formula & space group & theory & optical absorption per unit volume of a small spherical particle in water between 400 and 700 nm [μm²/μm³] & optical absorption per unit volume of a small spherical particle in water between 700 and 1350 nm [μm²/μm³] \\
\hline
SrCaZn4 & Imm2 & r²SCAN & 21 & 5.7 \\
Ti$_{6}$Ir$_{5}$Cu & Cmmm, orthorhombic & r²SCAN & 11 & 4.7 \\
Sr$_{2}$Pt$_{8}$P & Amm2, orthorhombic & r²SCAN & 16 & 4.3 \\
Sr2AgSi & R3m & r2SCAN+rVV10 & 29 & 11 \\
antiperovskite Er$_{3}$InN & - & r²SCAN & 13 & 1.7 \\
Zr$_{2}$Co$_{2}$Pt & P4/mbm, tetragonal & r²SCAN & 12 & 4.5 \\
YAu4Bi & P6/mmm & r²SCAN & 23 & 3.4 \\
ZrRhSi & P2$_{1}$/m, monoclinic & r²SCAN & 12 & 4.6 \\